Simulation summary

At the PBEsol on r2SCAN geometries level, ruthenium interstitial in amorphous SiBCN with 8% hydrogen (mean over cells' lowest sites) (remark: not checked against measurements; the glass is a bond-switching model; the guest binds to a flaw of the glass in some cells; charge or spin leaves the guest in some cells; this method may prefer other sites) shows a transition level above valence band (+2/+1) of 0.38 eV.
At the hybrid DFT (HSE06) level, interstitial Ar in Al7BN8 (Cm) (an ordered alloy) (remark: the carriers may be the host's own; a lower state may be missing; the guest may have taken a host atom's site; the host's gap may be too narrow; this method missed its lab check) shows a transition level above valence band (+3/+2) of 1.07 eV, a transition level below conduction band (+3/+2) of 3.97 eV, a transition level above valence band (+2/0) of 2.44 eV and a transition level below conduction band (+2/0) of 2.60 eV.
According to hybrid DFT (HSE06), interstitial P in 3R-MoS2 (R3m) (remark: a lower state may be missing; this method missed its lab check) has a transition level above valence band (0/-1) of 0.08 eV.
According to hybrid DFT (HSE06), a N substitutional on O (N(O)) in θ-alumina (on the O site with 3 Al neighbours at a mean 1.79 Å, net spin 1 μB at charge 0 and 0 μB at charge -1, in a metastable form at charge -1) has a transition level above valence band (0/-1) of 3.27 eV and a transition level below conduction band (0/-1) of 3.31 eV.
According to hybrid DFT (HSE06), an Y substitutional on Hf (Y(Hf)) in zircon-type hafnium silicate (net spin 1 μB at charge 0 and 0 μB at charge -1) (remark: depends on the cell's size) has a transition level above valence band (0/-1) of 0.32 eV and a transition level below conduction band (0/-1) of 6.92 eV.
According to r2SCAN with HSE06 band edges, interstitial Ar (Ar(i)) in FeSi-type ruthenium monosilicide (P213, No. 198) (remark: an unsure finite-size correction; a lower state may be missing; spin-orbit coupling matters here, and is left out; the carriers may be the host's own; a level near a band edge may be too shallow; a charge may not be stable; this method missed its lab check) has a transition level above valence band (+2/+1) of 0.42 eV and a transition level below conduction band (+2/+1) of 0.32 eV.
According to DFT (r2SCAN), the Sn–Fe complex (Sn(Ga)–Fe(Ga)) in gallium nitride (net spin 5 μB at charge +1 and 4 μB at charge 0, in a metastable form at charge 0) (remark: this method missed its lab check) has a transition level above valence band (+1/0) of 2.01 eV and a transition level below conduction band (+1/0) of 0.35 eV.
According to DD-r2SCAN, a vacancy of O in rhombohedral LaAlO3 (R-3c) (net spin 0 μB at charge +2 and 1 μB at charge +1) has a transition level above valence band (+2/+1) of 3.99 eV and a transition level below conduction band (+2/+1) of 2.25 eV.
At the DD-RSH-CAM level, Nb on Ti's site in rhombohedral BaTiO3 (R3m) (remark: less sure for a partly filled d or f shell; this method missed its lab check) shows a transition level above valence band (+1/0) of 3.76 eV and a transition level below conduction band (+1/0) of 1.43 eV.
According to hybrid DFT (HSE06), a vacancy on the Be sublattice (V(Be)) in wurtzite beryllium oxide (P63mc, No. 186) (net spin 1 μB at charge -1 and 0 μB at charge -2) has a transition level above valence band (-1/-2) of 2.38 eV and a transition level below conduction band (-1/-2) of 7.18 eV.
At the hybrid DFT (HSE06) level, the Li–In complex (Li(i)–In(Hf)) in monoclinic hafnium oxide (in its lowest form at each charge) (remark: not checked against measurements) shows a transition level above valence band (+1/0) of 0.33 eV, a pressure coefficient of the transition level's height above the valence band (+1/0) of -7 meV/GPa and a pressure coefficient of the transition level's depth below the conduction band (+1/0) of 7 meV/GPa.
According to r2SCAN+rVV10 + spin-orbit coupling, Fe_i (within the layer) in free-standing single-layer InSe (remark: the same atoms are lower as another defect; its charges may be different centres; such values missed their lab check) has a transition level above valence band (+1/0) of 1.02 eV, a transition level below conduction band (+1/0) of 1.02 eV, a transition level relative to the vacuum level (+1/0) of -5.22 eV, a transition level above valence band (0/-1) of 2.63 eV, a transition level below conduction band (0/-1) of -0.59 eV and a transition level relative to the vacuum level (0/-1) of -3.61 eV.
At the DD-RSH-CAM level, an Er substitutional on Ti (Er(Ti)) in macedonite (lead titanate) (remark: this method missed its lab check; 4f levels left out) shows a transition level above valence band (0/-1) of 0.48 eV and a transition level below conduction band (0/-1) of 3.38 eV.
At the DFT (r2SCAN) level, a C substitutional on O (C(O)) in A-type lanthanum oxide (net spin 1 μB at charge +1 and 2 μB at charge 0, in a metastable form at charge 0) (remark: one charge is never the lowest (negative U); this method missed its lab check) shows a transition level above valence band (+1/0) of 3.68 eV and a transition level below conduction band (+1/0) of 0.54 eV.
According to DFT (r2SCAN), the Zn–Zn complex (Zn(In)–Zn(In)) in cubic indium oxide (in its lowest form at each charge) (remark: the pair may not be bound; its two charges lie on unlike sites or axes; not checked against measurements) has a transition level above valence band (0/-2) of 0.91 eV, a pressure coefficient of the transition level's height above the valence band (0/-2) of 2 meV/GPa and a pressure coefficient of the transition level's depth below the conduction band (0/-2) of 32 meV/GPa.
According to r2SCAN with HSE06 band edges + a hydrogenic model with r2SCAN's band mass, a Be substitutional on Al (Be(Al)) in Ga3AlP4 (P-43m, No. 215) (an ordered alloy) (remark: this method missed its lab check) has a transition level above valence band (0/-1) of 0.08 eV and a transition level below conduction band (0/-1) of 2.21 eV.
According to hybrid DFT (HSE06), interstitial Ag (Ag(i)) in Ge4Se3S (P-1, No. 2) (an ordered alloy) (remark: a lower state may be missing; less sure for a partly filled d or f shell; this method missed its lab check) has a transition level above valence band (+1/-1) of 1.02 eV and a transition level below conduction band (+1/-1) of 0.44 eV.
At the hybrid DFT (HSE06) level, the Sb–S complex (Sb(Si)–S(Si)) in silicon (net spin 0 μB at charge +1 and 1 μB at charge 0) (remark: it has rearranged away from the named sites; depends on the cell's size) shows a transition level above valence band (+1/0) of 1.07 eV and a transition level below conduction band (+1/0) of 0.07 eV.
At the hybrid DFT (HSE06) level, the H–Cl complex (H(i)–Cl(C)) in 4H-silicon carbide (P63mc, No. 186) (on the quasi-cubic site of C, net spin 1 μB at charge +1 and 0 μB at charge 0, in a metastable form at charge 0) (remark: depends on the cell's size) shows a transition level above valence band (+1/0) of 2.69 eV and a transition level below conduction band (+1/0) of 0.45 eV.
At the r2SCAN with HSE06 band edges level, a Sr substitutional on Ga (Sr(Ga)) in gallium phosphide (remark: this method missed its lab check) shows a transition level above valence band (0/-1) of 0.81 eV and a transition level below conduction band (0/-1) of 1.45 eV.
At the DD-r2SCAN level, the vacancy–Ti complex (V(N)–Ti(Si)) in beta-silicon nitride (in its lowest form at each charge) (remark: not checked against measurements) shows a transition level above valence band (+1/0) of 2.32 eV, a pressure coefficient of the transition level's height above the valence band (+1/0) of 5 meV/GPa and a pressure coefficient of the transition level's depth below the conduction band (+1/0) of 10 meV/GPa.
At the DFT (r2SCAN) level, the H–N complex (H(i)–N(O)) in quartz (silica) (P3221, No. 154) (net spin 1 μB at charge -1 and 0 μB at charge -2, in a metastable form at charge -2) (remark: one charge is never the lowest (negative U); the pair isn't bound at some charges; this method missed its lab check) shows a transition level above valence band (-1/-2) of 5.48 eV and a transition level below conduction band (-1/-2) of 1.12 eV.
At the HISS level, the vacancy–Zn complex (V(As)–Zn(Ga)) in gallium arsenide (net spin 1 μB at charge -1 and 0 μB at charge -2) (remark: one charge is never the lowest (negative U); this method missed its lab check) shows a transition level above valence band (-1/-2) of 1.33 eV and a transition level below conduction band (-1/-2) of 0.38 eV.
At the r2SCAN+rVV10 on r2SCAN geometries level, an extra Ti atom in silicon-rich hydrogenated amorphous silicon nitride (SiN:H) with 13% H (mean over cells' lowest sites) (remark: not checked against measurements; the glass is a bond-switching model; the guest binds to a flaw of the glass in some cells; inside a band) shows a transition level above valence band (+3/+2) of -0.77 eV.
At the DFT (r2SCAN) level, Zn on Al's site next to a vacancy of Al in wurtzite AlN (P63mc) (net spin 3 μB at charge +1 and 2 μB at charge 0) (remark: the same atoms are lower as another defect; the spin is unsure; may be a broken-symmetry spin state; this method missed its lab check) shows a transition level above valence band (+1/0) of 0.11 eV and a transition level below conduction band (+1/0) of 4.80 eV.
According to DD-RSH-CAM, Sn on As's site in Al2SbAs (P-4m2) (an ordered alloy) (remark: not converged with the cell's size; spin-orbit coupling matters here, and is left out; a charge may not be stable; this method missed its lab check) has a transition level above valence band (+1/0) of 0.01 eV and a transition level below conduction band (+1/0) of 1.41 eV.
At the DD-RSH-CAM level, interstitial Ru (Ru(i)) in rutile magnesium fluoride (P42/mnm, No. 136) (remark: a lower state may be missing; less sure for a partly filled d or f shell; an unsure finite-size correction; the carriers may be the host's own; a charge may not be stable; the host's gap may be too wide; this method missed its lab check) shows a transition level above valence band (+5/+4) of 1.03 eV and a transition level below conduction band (+5/+4) of 13.18 eV.
At the G₀W₀@r2SCAN + r2SCAN relaxation energies level, a Se substitutional on O (Se(O)) in magnesium aluminate spinel (Fd-3m, No. 227) (remark: an unsure finite-size correction; a charge may not be stable; the host's gap may be too narrow; not converged with the cell's size; not checked against measurements) shows a transition level above valence band (+4/+3) of 1.93 eV.
According to HSE06 on r2SCAN geometries, an added Rh atom in a-SiCN:H (H content 21 at.%) (mean over cells' lowest sites) (remark: not checked against measurements; the glass is a bond-switching model; the guest binds to a flaw of the glass in some cells) has a transition level above valence band (+3/+1) of 0.68 eV and a transition level above valence band (+1/-1) of 1.36 eV.
At the hybrid DFT (HSE06) level, the N–N complex (N(O)–N(O)) in sinoite (disilicon dinitride oxide) (in its lowest form at each charge) (remark: not checked against measurements) shows a transition level above valence band (+1/0) of 1.77 eV, a pressure coefficient of the transition level's height above the valence band (+1/0) of 5 meV/GPa and a pressure coefficient of the transition level's depth below the conduction band (+1/0) of 52 meV/GPa.
According to hybrid DFT (HSE06), a Cu substitutional on Al (Cu(Al)) in aluminum arsenide (in its lowest form at each charge) (remark: the spin is unsure; not checked against measurements) has a transition level above valence band (0/-1) of 0.49 eV, a pressure coefficient of the transition level's height above the valence band (0/-1) of 2 meV/GPa and a pressure coefficient of the transition level's depth below the conduction band (0/-1) of -23 meV/GPa.
At the hybrid DFT (HSE06) level, a Si substitutional on O (Si(O)) in rutile germanium dioxide (remark: an unsure finite-size correction; the host's gap may be too narrow) shows a transition level above valence band (+6/+4) of 1.60 eV and a transition level below conduction band (+6/+4) of 2.18 eV.